Crystal	Symmetry	System	Method	Energy of formation [eV/atom]
V3CrGe4	R3, No. 146	-	DFT-r2SCAN	-0.18
Sr2LaGaS5	Ccce, No. 68	-	DFT-r2SCAN	-2.00
BaMg2Sn	P4/nmm	-	DFT-r2SCAN	-0.50
Na4MgIn2TiS8	C2/m	-	DFT-HSE06	-1.21
MoNi	P4/nmm, No. 129	-	DFT-r2SCAN	0.06
Ta7C	C2/m, No. 12	-	DFT-r2SCAN	-0.19
Mn6CrO7	P4_2/mmc, No. 131	-	r2SCAN+U	-1.94
Sc(BH4)3	Fm-3c, No. 226	-	r2SCANh	-0.28
TaMoMn4	P63mc	-	DFT-r2SCAN	-0.01
Rh4Zn3Ge	Im-3m, No. 229	-	DFT-r2SCAN	-0.54
Mg2O(CN2)	P-4m2, No. 115	-	r2SCAN+rVV10	-1.38
Al2VO4	P4_122, No. 91	-	DFT-r2SCAN	-2.99
In27As24S4	R3	-	r2SCAN+rVV10	-0.39
Be4Ge5As6Te	F-43m, No. 216	-	HSEsol	-0.24
GeIrF8	P2/c, No. 13	-	r2SCAN+rVV10	-2.07
CsGaTe2	C2/c	-	DFT-r2SCAN	-0.88
Hf2MoO7	R3m, No. 160	-	r2SCAN+rVV10	-2.95
CoRuWTe6	P-1	-	r2SCAN+rVV10	-0.18
VMoCoAgZnSi	P1	-	DFT-r2SCAN	-0.23
PdTe4	Pmna, No. 53	-	r2SCAN+rVV10	-0.14
FePd2Pt	P4/mmm, No. 123	-	DFT-r2SCAN	-0.21
ZrTaN3	Ibca	-	DFT-r2SCAN	-1.54
Pt2VO7	P-1, No. 2	nonmagnetic calculation	r2SCAN+rVV10	-1.22
Ag2Ir2O5	P2/m	-	DFT-r2SCAN	-0.66